B2GP-PLYP-D3(BJ)//ωB97X-D3(BJ) predicts that the gas-phase dissociative ionization e⁻ + GaF3(SMe2) → GaF2(SMe2)⁺ + F + 2 e⁻ (remark: not checked against measurements) has a thermochemical threshold at 0 K of 12.35 eV.
r2SCAN + T-matrix and Boltzmann transport gives F on C's site in C (space group Fd-3m) (charge +1, no free-carrier scattering, 1e20 defects/cm³, 300 K, relaxation-time approximation) (remark: this method missed its lab check on dopants that give free carriers) a frequency at which the cumulative κ_L reaches 50% of its total of 5.4 THz and a phonon mean free path at 50% cumulative thermal conductivity of 1100 nm.
LDA gives o-ZrO2 (Pca2₁, polar) ((111) film at 0% in-plane biaxial strain, single-domain switching, polar and nonpolar (spacer) layers trading places) (remark: not checked against measurements) a ΔE_sw (switching barrier) of 39.8 meV per formula unit and a spontaneous polarisation along c, taken as half the switched charge of 56.4 μC/cm2.
r2SCAN predicts that S on the W site at the (103)[010] symmetric tilt grain boundary in C11b WSi2 (ground-state solute position, one solute per 1.00 nm² of boundary) has a minimum S-Si distance from the solute of 2.20 Å, a minimum S-W distance from the solute of 2.55 Å, a S solute charge from Bader analysis of -1.53 e and an atomic volume of the S solute (Voronoi) of 14.1 Å^3.
r2SCAN on r2SCAN+rVV10 geometries predicts that an O atom (bonded to 3 Al of the surface; one of 2 alike) of reacted O2 (split into 2 × O (on Al)) on uncovered (111) face of aluminum (θ = 0.91 nm⁻²) (remark: other products may be lower) has an atoms-in-molecules (AIM) charge on O in the ground state of -1.76 e, a Bader charge on core-ionised O, counting the hole's positive charge of -1.07 e and a Bader electrons gained by the adsorbate upon core-hole creation (overestimates the charge transfer) of 0.33.
r2SCAN-D4//ωB97X-D3(BJ) predicts that gaseous RuCl3Br⁻ (quartet, anion of: bromotrichlororuthenium) has an electronic energy of the sextet state with respect to the quartet state of 0.12 eV and an electronic energy of the doublet relative to the quartet of 0.57 eV.
rev-vdW-DF2 predicts that the splitting of surface-bound C2H2 into 2 surface-bound CH fragments on aluminum-terminated Al3Ta(110) has a transition-state C–C bond length for the bond being broken of 2.04 Å, an absolute value of the transition-state imaginary frequency, frozen slab of 401 cm^-1, a transition-state net Bader charge of the adsorbate of -3.01 e and a zero-point energy correction to the forward activation energy of -0.12 eV.
r2SCAN+rVV10 predicts that cubic (zinc blende) Al0.67Sc0.33N with 12.5 cation% substitutional Mg and compensating N vacancies (4.17% of N sites) (fully relaxed Al26Sc16Mg6N46 supercell, one special quasi-random structure) (remark: not checked against measurements) has a lattice parameter a of 4.594 Å.